{"compound": "near-interfacial O_i defect in an a-HfO2/a-In3GaZn2O8 stack", "system": "site 0.3 Å deep on the a-In3GaZn2O8 side of interface 2, coordination 1 Hf + 1 In + 1 O for q = 0, 2 Hf + 1 In for q = -2", "method": "HSE06 hybrid DFT", "remark": "one site in one model; the glass itself may hold the carrier; its depth differs with its charge; this method missed its lab check; includes rebonding", "ΔQ (0/-2) [amu^½ Å]": 21.2}
{"compound": "Ga migration along the hcp Ru (11-21)[1-100] symmetric tilt GB", "method": "r2SCAN meta-GGA", "remark": "this method missed its lab check", "diffusion activation energy along [1-100], including any defect formation [eV]": 3.15, "diffusion activation energy along [11-2-6], including any defect formation [eV]": 3.17, "minimum activation energy over directions, referenced to bulk diffusion [eV]": -1.51, "effective boundary activation energy with segregation, Qgb + E_seg, minus the bulk activation energy (lowest-Q direction) [eV]": -2.13}
{"compound": "amorphous In-Ga oxide (In:Ga = 2:1)", "system": "O atom (bonded to 1 In and 3 Ga at 1.87 to 2.44 Å), defect-free, quenched sample 7", "method": "r2SCAN meta-GGA", "remark": "such values missed their lab check; a learned potential made the glass", "¹⁷O quadrupolar coupling constant C_Q [MHz]": 2.39, "η (EFG)": 0.40}
{"compound": "a Ga vacancy near the interface of SiO2 on the polar faces of Al0.25Ga0.75N", "system": "3.2 Å into the Al0.25Ga0.75N from interface 1, the metal face, (0001), of Al0.25Ga0.75N against SiO2, at a site bonded to 4 N, Fermi level at the VBM of Al0.25Ga0.75N, against α-Ga", "method": "HSE06 hybrid DFT", "remark": "one site in one model; not converged with the cell's size; a hybrid's energy for a metal is a doubtful reference; not checked against measurements", "E^f (q = -3) [eV]": 14.13}
{"compound": "gaseous Si(NHSiMe3)", "system": "name: (trimethylsilylamido)silicon", "method": "G0W0@ωB97X-D3(BJ)//ωB97X-D3(BJ)", "remark": "not checked against measurements", "vertical ionization energy from occupied level 1 (counted from the HOMO, degenerate levels as one) [eV]": 6.7, "vertical ionization energy from occupied level 2 (counted from the HOMO, degenerate levels as one) [eV]": 10.0, "vertical ionization energy from occupied level 3 (counted from the HOMO, degenerate levels as one) [eV]": 10.2, "vertical ionization energy from occupied level 4 (counted from the HOMO, degenerate levels as one) [eV]": 10.6, "vertical ionization energy from occupied level 5 (counted from the HOMO, degenerate levels as one) [eV]": 11.2, "vertical ionization energy from occupied level 6 (counted from the HOMO, degenerate levels as one) [eV]": 11.7}
{"compound": "HfO2/SiO2 on a (110)-oriented silicon substrate", "system": "interstitial H (charge +1; 2.4 Å into the amorphous HfO2 from the SiO2/HfO2 interface nearest the channel's lower face; nearest its centre are H at 0.0 Å, O at 1.0 Å and O at 2.3 Å) in a stack", "method": "PBEsol on HSE06 geometries", "remark": "atoms' shifts narrowly missed their lab check; one small model of the interface", "initial-state contribution to the defect-induced O 1s binding-energy shift of an atom 1.0 Å from the defect's center [eV]": 1.48, "initial-state contribution to the defect-induced O 1s binding-energy shift of an atom 2.3 Å from the defect's center [eV]": 0.22, "defect-induced initial-state O 1s binding-energy shift for one atom 2.4 Å from the defect center (lower-valued of 2 site types at that distance) [eV]": 0.08, "initial-state ΔBE(O 1s) due to the defect (single atom, higher ΔBE of 2 site types 2.4 Å from defect center) [eV]": 0.16, "initial-state contribution to the defect-induced O 1s binding-energy shift of an atom 2.5 Å from the defect's center [eV]": 0.07, "initial-state contribution to the defect-induced Hf 4f binding-energy shift of an atom 2.6 Å from the defect's center [eV]": 0.31}
{"compound": "amorphous HfO2 film on amorphous InGaZn4O7", "system": "O atom (bonded to 1 Al at 1.82 Å, 1 Ga at 1.89 Å and 1 In at 2.08 Å; bonded to the added Al; 3.3 Å into the amorphous InGaZn4O7 from the interface) at Al on Zn's site with added H (charge +2; 3.6 Å into the amorphous InGaZn4O7 from the interface) in a stack", "method": "r2SCAN ΔSCF on HSE06 geometries", "remark": "atoms' shifts narrowly missed their lab check; one small model of the interface", "O 1s core-level shift relative to the same atom in the defect-free structure [eV]": 1.25}
{"compound": "bare TiN(100)", "system": "surface Ti atom (bonded to 5 N and H; 0.2 Å below the adsorbate-free surface's top heavy atom) beside the adsorbed product of the step Ta(NtBu)(NEt2)3 → Ta(NtBu)(NEt2)2* + NEt2*, coverage 0.86 per nm²", "method": "r2SCAN+rVV10", "remark": "the product may have lower forms", "distance from Ti to its nearest bonded N neighbour [Å]": 2.01, "maximum Ti–N bond length [Å]": 2.14, "internuclear distance of the titanium-hydrogen bond [Å]": 2.17}
{"compound": "PtSSe (S/Pt/Se, bottom to top) atop monolayer HfS2, AbC BaC stacking", "system": "stacking notation starts at the bottom, capitals mark anions, common in-plane lattice imposed on the layers", "method": "DFT-LDA", "remark": "not checked against measurements", "VBM relative to the vacuum level above [eV]": -5.528, "CBM energy referenced to the top-surface vacuum level [eV]": -5.009}
{"compound": "surface reaction ZrBr4* → ZrBr3* + Br* on aluminum-terminated D023-ZrAl3(110)", "method": "RPBE//rev-vdW-DF2", "remark": "this method puts whole depositions too far uphill", "reaction energy relative to isolated adsorbed species, without coadsorbate interactions [eV]": 0.18}
{"compound": "amorphous In-Zn oxide (In:Zn = 2:1)", "system": "O atom (neighbours In at 2.05 Å (which has 5 O), Zn at 2.05 Å (4 O), In at 2.08 Å (5 O); 2.72 Å from the defect) at an O vacancy with one H 3.7 Å away (charge -1; as H on metal; the missing O was bonded to 1 In and 2 Zn; the metals nearest to the vacant site are Zn at 1.7 Å, In at 1.8 Å, Zn at 1.8 Å, Zn at 3.0 Å and In at 3.4 Å)", "method": "LAK ΔSCF on r2SCAN geometries", "remark": "not checked against measurements; a learned potential made the glass; it may ionize in a larger cell; metals trap two of the electrons, and in HSE06 such forms are almost never as stable as charge +1; without the cell's charged background, about 0.2 eV higher per unit of positive charge", "O 1s core-level binding energy shift relative to the O average in the defect-free film [eV]": -0.32}
{"compound": "amorphous In-Ga-O with In:Ga = 3:1", "system": "In atom (bonded to 5 O and 1 H; to 7 O without the defect; 2.28 Å from the defect) at an O vacancy holding one H (charge +1; as H on metal; the missing O was bonded to 4 In; nearest metals In at 1.9 Å, In at 2.3 Å, In at 2.6 Å, In at 2.8 Å and In at 3.3 Å)", "method": "r2SCAN meta-GGA", "remark": "not checked against measurements; a learned potential made the glass; without the cell's charged background, about 0.2 eV higher per unit of positive charge; with the core hole its sign may differ", "initial-state In 1s core-level shift (CLS) from the mean In binding energy in the defect-free film [eV]": 0.18, "initial-state contribution to the In 1s binding energy shift, referenced to the same atom with no defect present [eV]": 0.00}